DFT results

r2SCAN predicts that the O7Sn4Zn3(510) surface (Cmc21, no. 36) has a surface energy per unit area of 0.59 J m-2.